DFT results

Crystal; Space group; Case; Theory; Result
TaNb₃; Fm3̄m; -; PBEsol; "electronic density of states near the Fermi level (within about 0.4 eV) 1.331 states/eV per atom; highest phonon frequency at q = 0 for the cell used in the calculation 213.3 cm^-1; ΔE_mix vs. Im3̄m Nb and Im3̄m Ta 0.035 meV per atom"
TaW; P4/nmm; (4+4) SL; LDA; electronic density of states near the Fermi level (within about 0.4 eV) 0.629 states/eV per atom
Li; Im3̄m; -; SCAN; electronic density of states near the Fermi level (within about 0.4 eV) 0.464 states/eV per atom
Hf₃Ti; Pm3̄m; -; RPBE; electronic density of states near the Fermi level (within about 0.4 eV) 1.594 states/eV per atom